First-principles data

densified a-SiO2, reaction Si-O + H2 → Si-H + H-O of one molecule with one Si-O bond, at one 1.62 Å bond picked as typical, with the attacked Si bonded to 4 O, and the leaving O to 2 Si at an angle of 137° to the bond
functional: PBE0-D3(BJ) on r2SCAN+rVV10 geometries
remark: barely checked against measurements; the glass is a bond-switching model; probably about 0.2 eV too low, to judge by coupled cluster on molecules
E_TS (vs. free gas + empty glass): 2.70 eV
barrier height from the molecule's lowest-energy configuration adjacent to the bond: 2.29 eV

a-SnO2, reaction Sn-O + H2 → Sn-H + H-O of one molecule with one Sn-O bond, at one 2.03 Å bond picked as typical, with the attacked Sn bonded to 6 O, and the leaving O to 3 Sn at angles of 107° and 127° to the bond
functional: rev-vdW-DF2 on r2SCAN+rVV10 geometries
remark: barely checked against measurements; a learned potential made the glass; probably about 0.2 eV too low, to judge by coupled cluster on molecules; the search is unsure in glasses with a metal; reducing the cations instead may be far more favourable; the attacked bond doesn't fully break
E_TS (vs. free gas + empty glass): 2.08 eV
barrier height from the molecule's lowest-energy configuration adjacent to the bond: 1.57 eV

a-ZnSnO3, reaction Sn-O + H2 → Sn-H + H-O of one molecule with one Sn-O bond, at one 2 Å bond picked as typical, with the attacked Sn bonded to 5 O, and the leaving O to 2 Sn and 1 Zn at angles of 126° and 132° to the bond
functional: rev-vdW-DF2 on r2SCAN+rVV10 geometries
remark: barely checked against measurements; a learned potential made the glass; probably about 0.2 eV too low, to judge by coupled cluster on molecules; the search is unsure in glasses with a metal; reducing the cations instead may be far more favourable; the attacked bond doesn't fully break
E_TS (vs. free gas + empty glass): 1.58 eV
barrier height from the molecule's lowest-energy configuration adjacent to the bond: 1.07 eV

a-GeS2, reaction Ge-S + NH3 → Ge-NH2 + H-S of one molecule with one Ge-S bond, lowest found in a search over such bonds
functional: rev-vdW-DF2 on r2SCAN+rVV10 geometries
remark: barely checked against measurements; a learned potential made the glass; probably about 0.2 eV too low, to judge by coupled cluster on molecules; the attacked bond doesn't fully break
E_TS (vs. free gas + empty glass): -0.17 eV

a-GeO2, reaction Ge-O + CH3OH → Ge-OCH3 + H-O of one molecule with one Ge-O bond, at one 1.75 Å bond picked for a low transition state, with the attacked Ge bonded to 4 O, and the leaving O to 2 Ge at an angle of 113° to the bond
functional: r2SCAN+rVV10
remark: barely checked against measurements; a learned potential made the glass; probably about 0.2 eV too low, to judge by coupled cluster on molecules; the attacked bond doesn't fully break
E_TS (vs. free gas + empty glass): -0.26 eV
barrier height from the molecule's lowest-energy configuration adjacent to the bond: 0.55 eV

fluorinated wurtzite ZnO (10-10) surface with an F coverage of 11.9 nm⁻², ligand transfer F* + CH3COCl → Cl* + CH3COF, which hands Cl to a top Zn atom (originally bonded to 4 F and 1 O), 1.34 nm² cell
functional: RPBE//r2SCAN+rVV10
remark: r2SCAN+rVV10 missed its lab check on barriers; a higher saddle may lie on the way; the barrier may be largely the molecule's release from another site; the surface is metastable, as it has a lower form
transition-state energy relative to the separated reactants: 0.99 eV
reverse barrier from the adsorbed products: 1.12 eV

PSG with a 1:8 P:Si atomic ratio (modeled as Si32P4O74), reaction Si-O + CH3OH → Si-OCH3 + H-O of one molecule with one Si-O bond, at one 1.63 Å bond picked for a low transition state, with the attacked Si bonded to 4 O, and the leaving O to 1 P and 1 Si at an angle of 155° to the bond
functional: r2SCAN on r2SCAN+rVV10 geometries
remark: barely checked against measurements; the glass is a bond-switching model; probably about 0.2 eV too low, to judge by coupled cluster on molecules
E_TS (vs. free gas + empty glass): 0.60 eV
barrier height from the molecule's lowest-energy configuration adjacent to the bond: 0.76 eV

a-Si2N2O, reaction Si-O + CH3OH → Si-OCH3 + H-O of one molecule with one Si-O bond, at one 1.63 Å bond picked for a low transition state, with the attacked Si bonded to 3 O and 1 N, and the leaving O to 2 Si at an angle of 122° to the bond
functional: r2SCAN on r2SCAN+rVV10 geometries
remark: barely checked against measurements; a learned potential made the glass; probably about 0.2 eV too low, to judge by coupled cluster on molecules; the attacked bond doesn't fully break
E_TS (vs. free gas + empty glass): 0.39 eV
barrier height from the molecule's lowest-energy configuration adjacent to the bond: 0.58 eV

a-As2Se3, reaction Se-Se + H2O → Se-OH + H-Se of one molecule with one Se-Se bond, at one 2.36 Å bond picked for a low product, with the attacked Se bonded to 1 Se and 1 As, and the leaving Se to 1 Se and 1 As at an angle of 108° to the bond
functional: PBE0-D3(BJ) on r2SCAN+rVV10 geometries
remark: barely checked against measurements; a learned potential made the glass; other bonds change too; probably about 0.2 eV too low, to judge by coupled cluster on molecules; the highest of 2 saddles; a higher saddle may lie on the way
E_TS (vs. free gas + empty glass): 2.04 eV
barrier height from the molecule's lowest-energy configuration adjacent to the bond: 2.54 eV

a-MgSiO3, reaction Mg-O + H2 → Mg-H + H-O of one molecule with one Mg-O bond, at one 1.91 Å bond picked for a low transition state, with the attacked Mg bonded to 5 O, and the leaving O to 1 Si and 2 Mg at angles of 88° and 170° to the bond
functional: r2SCAN+rVV10
remark: barely checked against measurements; a learned potential made the glass; other bonds change too; probably about 0.2 eV too low, to judge by coupled cluster on molecules; the search is unsure in glasses with a metal; the attacked bond doesn't fully break
E_TS (vs. free gas + empty glass): 1.22 eV
barrier height from the molecule's lowest-energy configuration adjacent to the bond: 1.32 eV

amorphous GeSe2, reaction Se-Se + H2S → Se-SH + H-Se of one molecule with one Se-Se bond, at one 2.36 Å bond picked as typical, with the attacked Se bonded to 1 Ge and 1 Se, and the leaving Se to 1 Se and 1 Ge at an angle of 101° to the bond
functional: r2SCAN on r2SCAN+rVV10 geometries
remark: barely checked against measurements; a learned potential made the glass; other bonds change too; probably about 0.2 eV too low, to judge by coupled cluster on molecules; the highest of 2 saddles; a higher saddle may lie on the way
E_TS (vs. free gas + empty glass): 1.78 eV
barrier height from the molecule's lowest-energy configuration adjacent to the bond: 1.79 eV

amorphous TeO2, reaction Te-O + H2O → Te-OH + H-O of one molecule with one Te-O bond, at one 2.02 Å bond picked as typical, with the attacked Te bonded to 4 O, and the leaving O to 2 Te at an angle of 119° to the bond
functional: r2SCAN on r2SCAN+rVV10 geometries
remark: barely checked against measurements; a learned potential made the glass; probably about 0.2 eV too low, to judge by coupled cluster on molecules; the attacked bond doesn't fully break
E_TS (vs. free gas + empty glass): 1.10 eV
barrier height from the molecule's lowest-energy configuration adjacent to the bond: 0.84 eV